ZnTe in F-43m, P on Te's site, charge -1, no free-carrier scattering by PBEsol (partly with r2SCAN force constants) + T-matrix and Boltzmann transport (remark: the same calculation in r2SCAN missed its lab check on dopants that give free carriers; the defect's scattering is probably a little low) => κL at 300 K with 1 × 10¹⁷ defects/cm³ 21.6 W/(m·K), phonon heat conductivity for 1 × 10¹⁸ defects per cubic centimetre at 300 K 21.5 W/(m·K), phonon thermal conductivity at 300 K and a defect density of 1 × 10¹⁹ cm⁻³ 20.9 W/(m·K), lattice thermal conductivity at 300 K for a defect concentration of 1 × 10²⁰ cm⁻³ 16.7 W/(m·K), phonon heat conductivity for 1 × 10²¹ defects per cubic centimeter at 300 K 7.22 W/(m·K)
zinc-blende GeSi, Fe atom occupying a Si lattice site (Fe_Si), ordered structure, charge state -2, 4 unpaired electrons, free-carrier scattering neglected, defect concentration 1 × 10²⁰ cm⁻³ by HSE06 (partly with r2SCAN force constants) + T-matrix and Boltzmann transport (remark: the same calculation in r2SCAN missed its lab check on dopants that give free carriers; leaves out scattering by the defect's spin or reorientation; the real, disordered material conducts heat much less well) => 300 K lattice thermal conductivity with phonon MFPs boundary-limited to 20 nm 7.52 W/(m·K), 300 K lattice thermal conductivity with phonon MFPs boundary-limited to 100 nm 14.8 W/(m·K), 300 K lattice thermal conductivity with phonon MFPs boundary-limited to 1000 nm 25.8 W/(m·K)
rutile tin(IV) oxide, Fe interstitial (Feᵢ), defect conc. 1E20/cm3, q = +2, 4 unpaired e⁻, directional avg., excl. free-carrier scattering by r2SCAN + T-matrix and Boltzmann transport (remark: this method missed its lab check on dopants that give free carriers; the defect's scattering is probably a little low; leaves out scattering by the defect's spin or reorientation) => lattice thermal conductivity at 300 K with defect scattering from force-constant changes only (defect mass neglected) 31.7 W/(m·K)
4H-SiC in P63mc, interstitial Pt, 4H polytype, neutral, 1e20 defects/cm³ by r2SCAN + T-matrix and Boltzmann transport (remark: this method missed its lab check) => κL (⊥ c, 300 K) 95.2 W/(m·K), κph(300 K) along c 95.6 W/(m·K)
c-diindium trioxide, Mn atom occupying an In lattice site (Mn_In), In(C2) site, +2 charge state, 2 unpaired electrons, without free-carrier scattering, defect density 1×10^20 cm^-3 by HSE06 (partly with r2SCAN force constants) + T-matrix and Boltzmann transport (remark: the same calculation in r2SCAN missed its lab check on dopants that give free carriers; the defect's scattering is probably a little low; leaves out scattering by the defect's spin or reorientation) => phonon thermal conductivity at 300 K with defect-induced force-constant changes but no mass difference 10.2 W/(m·K)
cubic BAs in F-43m, Mo on B's site, neutral, 1 unpaired electron by HSE06 (partly with r2SCAN force constants) + T-matrix and Boltzmann transport (remark: the same calculation in r2SCAN missed its lab check; leaves out scattering by the defect's spin or reorientation; rough, as its electronic state depends on the k-points) => κL at 300 K with 1 × 10¹⁷ defects/cm³ 1580 W/(m·K), phonon heat conductivity for 1 × 10¹⁸ defects per cubic centimetre at 300 K 1260 W/(m·K), phonon thermal conductivity at 300 K and a defect density of 1 × 10¹⁹ cm⁻³ 506 W/(m·K), lattice thermal conductivity at 300 K for a defect concentration of 1 × 10²⁰ cm⁻³ 127 W/(m·K), phonon heat conductivity for 1 × 10²¹ defects per cubic centimeter at 300 K 38.8 W/(m·K)
ZnInGaO₄ (IGZO) in R3m, No. 160, vanadium atom occupying an In lattice site, ordered model, q = +1, 1 unpaired electron(s), no phonon–free-carrier scattering, 1×10²⁰ cm⁻³ defects, direction-averaged by r2SCAN + T-matrix and Boltzmann transport (remark: this method missed its lab check on dopants that give free carriers; leaves out scattering by the defect's spin or reorientation; the change in the bonds probably reaches beyond the atoms calculated; the real, disordered material conducts heat much less well) => κL (300 K, defect mass perturbation only) 22.9 W/(m·K)
monoclinic HfO2 in P21/c, Se on O's site, threefold O site, neutral, Se relaxed off the site, 1e20 defects/cm³, averaged over directions by r2SCAN + T-matrix and Boltzmann transport (remark: this method missed its lab check; the host's anharmonic force constants fit less well than usual) => κL (300 K, defect mass perturbation only) 12.5 W/(m·K), phonon thermal conductivity at 300 K with defect-induced force-constant changes but no mass difference 10.5 W/(m·K)
MgO (magnesium monoxide), B atom occupying an O lattice site (B_O), neutral defect with 3 unpaired electrons, concentration 1 × 10²⁰ cm⁻³ by r2SCAN + T-matrix and Boltzmann transport (remark: this method missed its lab check; leaves out scattering by the defect's spin or reorientation) => κL (300 K, defect mass perturbation only) 53.4 W/(m·K), phonon thermal conductivity at 300 K with defect-induced force-constant changes but no mass difference 45.8 W/(m·K)
cubic diamond (carbon), Ir substitutional (Ir_C), q = -1, no scattering by free electrons or holes by PBEsol (partly with r2SCAN force constants) + T-matrix and Boltzmann transport (remark: the same calculation in r2SCAN missed its lab check on dopants that give free carriers; rough, as it's largely extrapolated to long waves; from a small supercell, whose images affect the defect strongly; the force constants are rough) => phonon heat conductivity for 1 × 10²¹ defects per cubic centimeter at 300 K 69.9 W/(m·K)
InAs (indium monoarsenide), Au atom occupying an In lattice site (Au_In), charge state 0, 2 unpaired spins by PBEsol (partly with r2SCAN force constants) + T-matrix and Boltzmann transport (remark: the same calculation in r2SCAN missed its lab check; leaves out scattering by the defect's spin or reorientation; from a small supercell, whose images affect the defect strongly; the host's gap nearly or wholly closes in this functional) => κL at 300 K with 1 × 10¹⁷ defects/cm³ 20.7 W/(m·K), phonon heat conductivity for 1 × 10¹⁸ defects per cubic centimetre at 300 K 20.1 W/(m·K), phonon thermal conductivity at 300 K and a defect density of 1 × 10¹⁹ cm⁻³ 16.7 W/(m·K), lattice thermal conductivity at 300 K for a defect concentration of 1 × 10²⁰ cm⁻³ 9.45 W/(m·K), phonon heat conductivity for 1 × 10²¹ defects per cubic centimeter at 300 K 3.96 W/(m·K)
ZnO (zinc monoxide), Ba atom occupying a Zn lattice site (Ba_Zn), neutral defect, directionally averaged by PBEsol (partly with r2SCAN force constants) + T-matrix and Boltzmann transport (remark: the same calculation in r2SCAN missed its lab check; may not be converged in the phonon mesh) => κL at 300 K with 1 × 10¹⁷ defects/cm³ 46.2 W/(m·K), phonon heat conductivity for 1 × 10¹⁸ defects per cubic centimetre at 300 K 45.0 W/(m·K), phonon thermal conductivity at 300 K and a defect density of 1 × 10¹⁹ cm⁻³ 39.0 W/(m·K), lattice thermal conductivity at 300 K for a defect concentration of 1 × 10²⁰ cm⁻³ 25.0 W/(m·K), phonon heat conductivity for 1 × 10²¹ defects per cubic centimeter at 300 K 9.53 W/(m·K)
ZnSe (zinc monoselenide), In atom occupying a Zn lattice site (In_Zn), q = +1, n_def = 1 × 10²⁰ cm⁻³, no scattering by free carriers by r2SCAN + T-matrix and Boltzmann transport (remark: this method missed its lab check on dopants that give free carriers) => κL (300 K, defect mass perturbation only) 16.3 W/(m·K)
zinc-blende GaAs in F-43m, interstitial Co, charge +1, 2 unpaired electrons, no free-carrier scattering, 1e20 defects/cm³ by HSE06 (partly with r2SCAN force constants) + T-matrix and Boltzmann transport (remark: the same calculation in r2SCAN missed its lab check on dopants that give free carriers; the defect's scattering is probably a little low; leaves out scattering by the defect's spin or reorientation) => 300 K lattice thermal conductivity with phonon MFPs boundary-limited to 20 nm 6.45 W/(m·K), 300 K lattice thermal conductivity with phonon MFPs boundary-limited to 100 nm 13.8 W/(m·K), 300 K lattice thermal conductivity with phonon MFPs boundary-limited to 1000 nm 25.4 W/(m·K)
wurtzite BeO in P63mc, Ga on Be's site, charge -1, no free-carrier scattering, averaged over directions by r2SCAN + T-matrix and Boltzmann transport (remark: this method missed its lab check on dopants that give free carriers; the defect's scattering is probably a little low) => κL at 300 K with 1 × 10¹⁷ defects/cm³ 352 W/(m·K), phonon heat conductivity for 1 × 10¹⁸ defects per cubic centimetre at 300 K 341 W/(m·K), phonon thermal conductivity at 300 K and a defect density of 1 × 10¹⁹ cm⁻³ 273 W/(m·K), lattice thermal conductivity at 300 K for a defect concentration of 1 × 10²⁰ cm⁻³ 108 W/(m·K), phonon heat conductivity for 1 × 10²¹ defects per cubic centimeter at 300 K 25.0 W/(m·K)
c-boron monophosphide, Cr atom occupying a B lattice site (Cr_B), q = -1, n_def = 1 × 10²⁰ cm⁻³, no scattering by free carriers by r2SCAN + T-matrix and Boltzmann transport (remark: this method missed its lab check on dopants that give free carriers) => κL (300 K, defect mass perturbation only) 215 W/(m·K), phonon thermal conductivity at 300 K with defect-induced force-constant changes but no mass difference 238 W/(m·K)